{"compound": "L12 TaRh3", "method": "LDA (VWN)", "N(E) within ~0.2 eV of EF [states/eV per atom]": 0.541, "Fermi-surface average of vF [10⁵ m/s]": 5.281}
{"compound": "orthorhombic Zr2AuGa", "space_group": "No. 65", "method": "HSE03", "N(E) within ~0.2 eV of EF [states/eV per atom]": 0.601, "Fermi-surface average of vF [10⁵ m/s]": 5.017}
{"compound": "Ta2MoSe4Te2", "space_group": "P3m1", "system": "-3.6% uniaxial strain along [11-20], other dimensions held", "method": "rVV10", "N(E) within ~0.2 eV of EF [states/eV per atom]": 0.637, "uniaxial tensile stress (negative in compression) [GPa]": -5.079}
{"compound": "HfPt2Se5Te", "space_group": "P3m1", "method": "rVV10", "N(E) within ~0.2 eV of EF [states/eV per atom]": 0.189, "shear modulus (VRH average) [GPa]": 24.31, "VRH Young's modulus [GPa]": 61.10, "single-crystal elastic constant C11 [GPa]": 126.5, "single-crystal elastic constant C12 [GPa]": 37.69, "single-crystal elastic constant C13 [GPa]": 23.83}
{"compound": "trigonal Sc3Zn2Ga", "space_group": "No. 164", "system": "biaxial ε∥ = +0.8%, (0001) plane", "method": "r2SCAN", "N(E) within ~0.2 eV of EF [states/eV per atom]": 0.684, "strain energy per atom [meV atom⁻¹]": 1.503, "half-trace of the in-plane stress tensor (compression negative) [GPa]": 1.645}
{"compound": "rhombohedral Sc3C", "space_group": "No. 167", "method": "PBEsol", "N(E) within ~0.2 eV of EF [states/eV per atom]": 1.374, "shear modulus (VRH average) [GPa]": 43.78, "VRH Young's modulus [GPa]": 112.0, "single-crystal elastic constant C11 [GPa]": 146.3, "single-crystal elastic constant C12 [GPa]": 55.06, "single-crystal elastic constant C13 [GPa]": 44.98}
{"compound": "TaWSe3S", "space_group": "Pm", "system": "+1.5% biaxial strain in the (001) plane, other dimensions held", "method": "HISS+SOC", "N(E) within ~0.2 eV of EF [states/eV per atom]": 0.320}
{"compound": "CuAsS", "space_group": "P-3m1", "system": "-2.4% biaxial strain in the (10-10) plane", "method": "HSE06", "N(E) within ~0.2 eV of EF [states/eV per atom]": 0.178, "strain energy per atom [meV atom⁻¹]": 7.823, "half-trace of the in-plane stress tensor (compression negative) [GPa]": -2.812}
{"compound": "PdPt", "space_group": "C2/m", "method": "HSE06", "N(E) within ~0.2 eV of EF [states/eV per atom]": 1.256, "Fermi-surface average of vF [10⁵ m/s]": 3.792}
{"compound": "cubic Ca2AgSi", "space_group": "No. 225", "method": "vdW-DF-cx", "N(E) within ~0.2 eV of EF [states/eV per atom]": 0.428, "Fermi-surface average of vF [10⁵ m/s]": 5.292}
{"compound": "hexagonal PtNi5", "space_group": "No. 187", "method": "MS-B86bl", "remark": "doubtful: the cell isn't fully relaxed", "N(E) within ~0.2 eV of EF [states/eV per atom]": 1.143, "spin polarisation near the Fermi level [%]": -69.85, "max. atomic spin moment ms [μ_B]": 0.851}
{"compound": "ZrTiMo2Si2", "space_group": "P4mm", "method": "revTPSS", "N(E) within ~0.2 eV of EF [states/eV per atom]": 0.649}
{"compound": "cubic YZrLi2", "space_group": "No. 225", "system": "at the lattice parameters of YZrZn2", "method": "AM05", "N(E) within ~0.2 eV of EF [states/eV per atom]": 1.326}
{"compound": "tetragonal Ti3CuAl2", "space_group": "No. 123", "method": "HSE12", "N(E) within ~0.2 eV of EF [states/eV per atom]": 0.497}
{"compound": "cubic ordered RuGa0.5Al0.5", "space_group": "No. 225", "system": "at the lattice parameters of Co2GaAl", "method": "HSE06", "N(E) within ~0.2 eV of EF [states/eV per atom]": 0.509, "Fermi-surface average of vF [10⁵ m/s]": 7.519}
{"compound": "hexagonal RhCu2", "space_group": "No. 189", "method": "r2SCAN", "N(E) within ~0.2 eV of EF [states/eV per atom]": 0.737, "spin polarisation near the Fermi level [%]": -25.30, "max. atomic spin moment ms [μ_B]": 0.524}
{"compound": "Sc3Cu2Zn", "space_group": "P4/mmm", "method": "PBEsol", "N(E) within ~0.2 eV of EF [states/eV per atom]": 0.738}
{"compound": "TaRhCo", "space_group": "P63/mmc", "system": "+3% biaxial strain in the (0001) plane, other dimensions held", "method": "r2SCAN", "N(E) within ~0.2 eV of EF [states/eV per atom]": 0.987, "strain energy per atom [meV atom⁻¹]": 47.20, "half-trace of the in-plane stress tensor (compression negative) [GPa]": 17.03}
{"compound": "trigonal MgYIr2In2", "space_group": "No. 164", "method": "mTASK", "N(E) within ~0.2 eV of EF [states/eV per atom]": 0.340}
{"compound": "cubic MgTiPtPd", "space_group": "No. 216", "method": "HSE12s", "N(E) within ~0.2 eV of EF [states/eV per atom]": 0.538, "Fermi-surface average of vF [10⁵ m/s]": 5.388}
{"compound": "orthorhombic CoB", "space_group": "No. 63", "method": "PBEsol", "N(E) within ~0.2 eV of EF [states/eV per atom]": 0.352, "Fermi-surface average of vF [10⁵ m/s]": 3.214, "shear modulus (VRH average) [GPa]": 157.7, "VRH Young's modulus [GPa]": 407.0, "polycrystalline Poisson's ratio ν (Hill average)": 0.290, "polycrystalline longitudinal sound velocity [km s⁻¹]": 8.359}
{"compound": "cubic TiRu3C", "space_group": "No. 221", "method": "r2SCAN", "N(E) within ~0.2 eV of EF [states/eV per atom]": 0.259, "Drude plasma energy ħω_p averaged over directions [eV]": 3.974, "⟨ρλ⟩ (orientational average) [10⁻¹⁶ Ω m²]": 17.34}
{"compound": "tetragonal DyTi2Co2", "space_group": "No. 139", "method": "PBEsol+U+SOC", "N(E) within ~0.2 eV of EF [states/eV per atom]": 0.850, "max. atomic spin moment ms [μ_B]": 4.935, "maximum absolute site-resolved orbital moment m_orb [μ_B]": 2.836}
{"compound": "cubic FeRhCoSi", "space_group": "No. 216", "system": "under uniaxial strain of +2% in the [001] direction", "method": "r2SCAN+rVV10", "N(E) within ~0.2 eV of EF [states/eV per atom]": 0.619, "Fermi-surface average of vF [10⁵ m/s]": 3.700, "spin polarisation near the Fermi level [%]": -49.67, "max. atomic spin moment ms [μ_B]": 3.255, "strain energy per atom [meV atom⁻¹]": 1.617, "uniaxial tensile stress (negative in compression) [GPa]": 2.335}
{"compound": "tetragonal Zr4PtCu", "space_group": "No. 97", "method": "WC", "N(E) within ~0.2 eV of EF [states/eV per atom]": 1.115}
{"compound": "hexagonal MgRh3B", "space_group": "No. 194", "method": "HSE06", "N(E) within ~0.2 eV of EF [states/eV per atom]": 0.517}
{"compound": "Sc2Pd2ZnAu", "space_group": "Amm2", "method": "PBEsol", "N(E) within ~0.2 eV of EF [states/eV per atom]": 0.458, "shear modulus (VRH average) [GPa]": 45.67, "VRH Young's modulus [GPa]": 122.6, "polycrystalline Poisson's ratio ν (Hill average)": 0.342, "polycrystalline longitudinal sound velocity [km s⁻¹]": 4.504, "polycrystalline transverse sound velocity [km s⁻¹]": 2.206}
{"compound": "hexagonal PrAuGe", "space_group": "No. 186", "method": "PBEsol+U", "N(E) within ~0.2 eV of EF [states/eV per atom]": 0.265, "spin polarisation near the Fermi level [%]": 61.41, "max. atomic spin moment ms [μ_B]": 1.991}
{"compound": "rhombohedral ordered Ge0.5Si2.5C", "space_group": "No. 160", "method": "HSE06", "N(E) within ~0.2 eV of EF [states/eV per atom]": 0.103}
{"compound": "orthorhombic HfRhPt", "space_group": "No. 44", "method": "HSE06", "remark": "doubtful: it relaxed to a cell whose proportions differ from the given one's by over 8%", "N(E) within ~0.2 eV of EF [states/eV per atom]": 0.470, "Fermi-surface average of vF [10⁵ m/s]": 4.787}
{"compound": "NbIrLi", "space_group": "P-62m", "method": "SG4", "remark": "doubtful", "N(E) within ~0.2 eV of EF [states/eV per atom]": 0.777}
{"compound": "rhombohedral TaMo6", "space_group": "No. 166", "system": "biaxial ε∥ = -1%, (0001) plane", "method": "r2SCAN", "N(E) within ~0.2 eV of EF [states/eV per atom]": 0.464, "strain energy per atom [meV atom⁻¹]": 4.084, "half-trace of the in-plane stress tensor (compression negative) [GPa]": -4.091}